First-principles data

Formula  Symmetry  Case  Method  ΔE_sub [eV]
zinc silicate phase II  -  Re_{Si}, 1-in-4 replacement  PBEsol  7.74
hexagonal Ga₃Ti₁₀As₃  P-62m  Hf_{Ti} (next to 2 As, 3 Ga and 10 Ti), 1-in-20 replacement  r2SCAN+rVV10  -0.11